According to r²SCAN, rhombohedral ZrH2S [No. 160] (spin polarisation off) has a volume of 11.3 Å3/atom.
According to PBEsol, rhombohedral YBO3 [No. 167] has a computed energy band gap of 5.17 eV.
Measurements on CaB2O4 (calciborite, Pccn) find a density of 2.878 g/cm³. At the r²SCAN level, monoclinic CaB2O4 [No. 14] shows a volumetric mass density of 3.33 g/cc, an E_hull (compound itself excluded from the hull) of 28 meV atom⁻¹ and a cohesive energy per atom of 6.60 eV atom⁻¹.
According to r2SCAN+rVV10, orthorhombic BNH2 [No. 26] has a computed energy band gap of 3.77 eV.
According to HSE06, trigonal KYCd2Te4 [No. 164] has a computed energy band gap of 1.97 eV.
According to r2SCAN+rVV10, trigonal Al35Si2Sb35 [No. 157] has a net magnetic moment μ of 0.00 Bohr magnetons per atom.
According to r2SCAN+rVV10, monoclinic K3TaO4 [No. 13] has a bulk modulus B of 63 GPa.
According to r²SCAN, trigonal V2CH [No. 164] has a r2SCAN square-wire resistivity ρ (w = 8 nm, T = 300 K) of 19.6 uOhm cm.
According to r2SCAN+rVV10, GaAlSi4As2 [P63mc] has an enthalpy of formation of -0.22 eV atom⁻¹.
At the PBEsol, with HSE06's band energies level, tetragonal K2PtH4 [No. 123] (carriers: electrons) shows an electron mobility along the highest-mobility axis (full matrix elements) of 110 cm²/Vs, a μ_e ⊥ c (tetragonal, trigonal or hexagonal) of 31 cm²/Vs, an electron mobility along the c axis of a tetragonal, trigonal or hexagonal crystal of 110 cm²/Vs, a weighted electron mobility μ(m*_DOS/m_e)^(3/2) of 15 cm²/Vs, an electron momentum relaxation time of 10 fs and a magnitude of the thermoelectric power α for electron doping of 10¹⁸ cm⁻³ within that model of 380 uV/K.
According to r2SCAN with the coupling to phonons, trigonal RbKBaCu [No. 164] (spin-orbit: if heavy) has a γ (r2SCAN, with SOC correction if any) of 8.74 mJ/(mol K²).
According to PBEsol, CoIrSi4 [I41/amd] has a net magnetic moment μ of 0.00 Bohr magnetons per atom.
According to r2SCAN+D4, trigonal HfSi2As2S2 [No. 164] has a volume of 22.8 Å3/atom.
According to HSE06, monoclinic Al2SnO5 [No. 10] has a computed smallest direct band-gap energy E_g,dir of 5.25 eV and a computed band-gap energy (incl. SOC) of 4.82 eV.
At the Boltzmann equation in PET-MAD, on a structure that the potential relaxed and DFT didn't level, trigonal ordered In0.5Al0.5Sb [No. 156] (temperature: 300) shows a relative coherence contribution to the lattice thermal conductivity at room temperature (BTE, machine-learned potential) of 0.97 %, a τ_4ph⁻¹/τ_tot⁻¹ for heat-carrying phonons at room temperature (machine-learned potential, Boltzmann equation) of 16.4 %, a MFP below which phonons contribute 50% of κ_lat at room temperature (ML potential, BTE) of 144.2 nm, a lattice thermal conductivity along the a axis at room temperature from the Boltzmann transport equation with a machine learning interatomic potential of 15.75 W/(m K), a phononic thermal conductivity κ_ph parallel to the crystallographic b axis at room temperature from the BTE with a machine learning potential (MLP) of 15.75 W/(m K) and a MLIP-based BTE lattice thermal conductivity along c at room temperature of 8.73 W/(m K).
According to r²SCAN, tetragonal MgRu2O6 [No. 136] has a shear modulus of 86 GPa and a modulus of elasticity in tension of 227 GPa.
At the vdW-DF-cx level, trigonal Ti2NS2 [No. 164] shows a volumetric mass density of 4.01 g/cc, an E_hull (compound itself excluded from the hull) of 50 meV atom⁻¹ and a DOS at the Fermi level of 0.31 per eV per atom.
At the r²SCAN level, hexagonal LiBe3B4N [No. 187] shows a shear modulus of 121 GPa and a modulus of elasticity in tension of 285 GPa.
According to r²SCAN, AgZn2BO4 [I-42m] has a shear modulus of 49 GPa and a modulus of elasticity in tension of 133 GPa.
At the r2SCAN+U level, monoclinic FePt2SbO8 [No. 3] shows a volume of 10.8 Å3/atom.
At the r2SCAN's bands fitted to HSE06's (with spin-orbit coupling) level, rhombohedral GeSb2Te4 (temperature: 600, bands: hse06, carriers: holes, doping: 19) shows an energy gap E_g of the band structure used, at the HSE06+SOC level of 0.21 eV.
According to r²SCAN, tetragonal Sr2Y3N3H4 [No. 139] has a shear modulus of 69 GPa and a modulus of elasticity in tension of 164 GPa.
At the r2SCAN's bands fitted to HSE06's (with spin-orbit coupling) level, monoclinic TlCu3S2 [No. 14] shows an energy gap E_g of the band structure used, at the HSE06+SOC level of 1.05 eV.
At the r²SCAN level, Cu4Zn3Sn [Im-3m] shows an intermediate-to-maximum principal plasma frequency ratio of 1, a planar-surface α_s of 27 %, a light transmittance τ_v of a layer of thickness 10 nm under daylight illumination of 16 %, a localised surface plasmon Q factor (−ε_1/ε_2) for 633 nm light of 0.47, an optical reflectivity at a wavelength of 633 nm of 69 % and a polarization-dependent reflectance difference (633 nm) of 0 points.